Within r2SCAN, Ba₄MgIn (110) (space group P4/mmm, no. 123) (film thickness 9.0 Å) is found to have a mean NN distance of 3.639 Å, a slab thickness between the outermost nuclei of 6.111 Å and a separation of the closest pair of atoms of 3.581 Å.

Within r2SCAN, LaRhGa₃ (100) (space group I4mm, no. 107) (film thickness 8.6 Å) is found to have a mean NN distance of 2.611 Å, a slab thickness between the outermost nuclei of 6.830 Å and a separation of the closest pair of atoms of 2.455 Å.

The (100) surface of NbFeNi2 (space group I4/mmm) (5.4 Å film) was studied in PBEsol, where its mean NN distance equals 2.483 Å, its slab thickness between the outermost nuclei equals 3.732 Å and its separation of the closest pair of atoms equals 2.446 Å.

Within r2SCAN, AuCu₃ (110) (space group Pmmm, no. 47) (film thickness 6.4 Å) is found to have a mean NN distance of 2.533 Å, a slab thickness between the outermost nuclei of 4.466 Å and a separation of the closest pair of atoms of 2.489 Å.